Computed values

Q: What does r2SCAN give for the (1 1 0) facet of tetragonal Au1 Ga2 La1 Pt1 [P4/nmm] (film 4.4 angstroms in thickness)?
A: The mean nearest-neighbour (NN) spacing is 2.564 angstrom, the slab thickness d between the centres of the outermost atoms is 3.204 angstrom and the minimum interatomic distance is 2.444 angstrom.

Q: What does HSE06 give for the (1 1 0) facet of tetragonal Cd2 O1 Se1 [I-42d] (film 5.9 angstroms in thickness)?
A: The mean nearest-neighbour (NN) spacing is 2.235 angstrom, the slab thickness d between the centres of the outermost atoms is 5.092 angstrom and the minimum interatomic distance is 2.086 angstrom.

Task: estimate the r2SCAN result for the (11-20) surface of LaRu [P63/mmc] (4.9 Å film).
Answer: mean nearest-neighbour (NN) spacing 2.647 angstrom, slab thickness d between the centres of the outermost atoms 3.075 angstrom and minimum interatomic distance 2.422 angstrom

Q: What does r2SCAN give for the (010) surface of Ca3Ga2Ge4 [C2/m] (4.1 Å film)?
A: The mean nearest-neighbour (NN) spacing is 2.721 angstrom, the slab thickness d between the centres of the outermost atoms is 2.888 angstrom and the minimum interatomic distance is 2.454 angstrom.

Q: What does r2SCAN give for the (110) surface of Ti4VPd3 [P4/mmm] (8.1 Å film)?
A: The mean nearest-neighbour (NN) spacing is 2.651 angstrom, the slab thickness d between the centres of the outermost atoms is 6.497 angstrom and the minimum interatomic distance is 2.497 angstrom.

Task: estimate the HSE06 result for the (001) surface of Bi2O2Se [C2/c] (5.7 Å film).
Answer: mean nearest-neighbour (NN) spacing 2.187 angstrom, slab thickness d between the centres of the outermost atoms 4.932 angstrom and minimum interatomic distance 2.045 angstrom

Task: estimate the r2SCAN result for the (1 0 0) facet of tetragonal Al5 Mn2 Sc1 [I4/mmm] (film 9.8 angstroms in thickness).
Answer: mean nearest-neighbour (NN) spacing 2.665 angstrom, slab thickness d between the centres of the outermost atoms 8.259 angstrom and minimum interatomic distance 2.572 angstrom

Task: estimate the PBEsol result for the (0 1 0) facet of orthorhombic Se1 Sn1 Te1 [Pnma] (film 8.1 angstroms in thickness).
Answer: mean nearest-neighbour (NN) spacing 2.682 angstrom, slab thickness d between the centres of the outermost atoms 6.308 angstrom and minimum interatomic distance 2.579 angstrom

Task: estimate the PBEsol result for a (010) film of VMo3 (about 9 Å thick ({110} on the underlying cubic axes), with Nb for the outermost V).
Answer: mean nearest-neighbour (NN) spacing 2.640 angstrom, vertical distance between the top and bottom atoms 6.711 angstrom and substituent–host nearest-neighbor distance in the film 2.726 angstrom

Q: What does r2SCAN give for the (110) surface of Nb2CrRu [P4/mmm] (8.7 Å film)?
A: The mean nearest-neighbour (NN) spacing is 2.597 angstrom, the slab thickness d between the centres of the outermost atoms is 6.602 angstrom and the minimum interatomic distance is 2.511 angstrom.

Task: estimate the PBEsol result for the (010) surface of Sc3Mn2PdGe3 [Amm2] (11.3 Å film) (remark: not the ground state).
Answer: mean nearest-neighbour (NN) spacing 2.576 angstrom, slab thickness d between the centres of the outermost atoms 10.17 angstrom and minimum interatomic distance 2.453 angstrom

Q: What does r2SCAN give for the (1 0 0) facet of tetragonal Mg4 Ni1 Rh1 [I422] (film 12.4 angstroms in thickness)?
A: The mean nearest-neighbour (NN) spacing is 2.607 angstrom, the slab thickness d between the centres of the outermost atoms is 11.27 angstrom and the minimum interatomic distance is 2.559 angstrom.

Task: estimate the r2SCAN result for the (1 0 0) facet of orthorhombic Ga2 Hf1 Pd1 [Pnma] (film 6.5 angstroms in thickness).
Answer: mean nearest-neighbour (NN) spacing 2.574 angstrom, slab thickness d between the centres of the outermost atoms 5.571 angstrom and minimum interatomic distance 2.489 angstrom

Task: estimate the HSE06 result for the (0 1 0) facet of monoclinic Cs2 Pb2 S1 Te2 [C2/m] (film 10.5 angstroms in thickness).
Answer: mean nearest-neighbour (NN) spacing 2.954 angstrom, slab thickness d between the centres of the outermost atoms 8.402 angstrom and minimum interatomic distance 2.652 angstrom

Q: What does HSE06 give for the (11-20) facet of trigonal Hg1 Mg2 S4 Zn1 [P3m1] (film 4.0 angstroms in thickness)?
A: The mean nearest-neighbour (NN) spacing is 2.333 angstrom, the slab thickness d between the centres of the outermost atoms is 2.348 angstrom and the minimum interatomic distance is 2.194 angstrom.

Q: What does HSE06+D3 give for a sheet of HfZr3S8 [R-3m] (2 layers)?
A: The mean nearest-neighbour (NN) spacing is 2.543 angstrom, the vertical distance between the top and bottom atoms is 9.008 angstrom and the avg. interlayer spacing is 6.129 angstrom.

Q: What does HSE06 give for the (11-20) facet of trigonal As2 Ca1 Cu2 Sr1 [P-3m1] (film 4.2 angstroms in thickness)?
A: The mean nearest-neighbour (NN) spacing is 2.536 angstrom, the slab thickness d between the centres of the outermost atoms is 1.986 angstrom and the minimum interatomic distance is 2.340 angstrom.

Q: What does r2SCAN give for the (100) surface of SrScPd2Al [I-4m2] (8.5 Å film)?
A: The mean nearest-neighbour (NN) spacing is 2.675 angstrom, the slab thickness d between the centres of the outermost atoms is 6.556 angstrom and the minimum interatomic distance is 2.481 angstrom.

Q: What does r2SCAN give for the (1 1 0) facet of tetragonal Cu1 Nb2 Ti1 [P4mm] (film 4.6 angstroms in thickness)?
A: The mean nearest-neighbour (NN) spacing is 2.585 angstrom, the slab thickness d between the centres of the outermost atoms is 2.260 angstrom and the minimum interatomic distance is 2.566 angstrom.

Q: What does PBEsol give for a slab cut parallel to the (0001) plane of Co3 Ge2 Zn2 (~13 Å thick, indexed on the ordered crystal's axes, outermost Zn replaced by Cd)?
A: The mean nearest-neighbour (NN) spacing is 2.416 angstrom, the vertical distance between the top and bottom atoms is 12.12 angstrom and the substituent–host nearest-neighbor distance in the film is 2.705 angstrom.

Task: estimate the r2SCAN result for the (10-10) facet of hexagonal Au1 In1 Zr1 [P-62m] (film 12.4 angstroms in thickness).
Answer: mean nearest-neighbour (NN) spacing 2.782 angstrom, slab thickness d between the centres of the outermost atoms 10.69 angstrom and minimum interatomic distance 2.688 angstrom

Q: What does r2SCAN give for the (100) surface of Co5Cu2 [Immm] (4.9 Å film)?
A: The mean nearest-neighbour (NN) spacing is 2.357 angstrom, the slab thickness d between the centres of the outermost atoms is 3.820 angstrom and the minimum interatomic distance is 2.321 angstrom.

Task: estimate the r2SCAN result for the (1 0 1) facet of tetragonal Cu1 Y3 Zn2 [P4/mmm] (film 13.2 angstroms in thickness).
Answer: mean nearest-neighbour (NN) spacing 2.928 angstrom, slab thickness d between the centres of the outermost atoms 12.68 angstrom and minimum interatomic distance 2.783 angstrom

Task: estimate the r2SCAN result for the (1 0 0) facet of orthorhombic Ag4 Al1 Au1 [Cmmm] (film 7.8 angstroms in thickness).
Answer: mean nearest-neighbour (NN) spacing 2.762 angstrom, slab thickness d between the centres of the outermost atoms 6.031 angstrom and minimum interatomic distance 2.626 angstrom